triclinic ordered Ga1.5Al0.5O3 in P-1 was studied in DFT-r2SCAN, where its density equals 5.41 g/cm³, its energy above competing phases equals 6 meV/atom and its cohesive energy equals 5.27 eV/atom.